Simulation summary

With RPBE on r2SCAN+rVV10 geometries, we obtain for an MFM capacitor at V = 0 (film: Pca21 Hf0.5Zr0.5O2 (001), both electrodes: TiN (111) with Ti termination) (8 cation planes thick, ordered alloy, rock-salt TiN strained to fit the film, single domain, polarization counted from cubic fluorite, with Ge in place of all the outermost cations at its top interface, polarized toward the top interface) (remark: the same calculation in HSE06 missed its lab check; an interface reacted) an electron barrier (interface that the polarization points away from) of 0.90 eV, an electron barrier (interface that the polarization points toward) of 1.59 eV, a hole barrier (interface that the polarization points away from) of 3.29 eV and a hole barrier (interface that the polarization points toward) of 2.61 eV.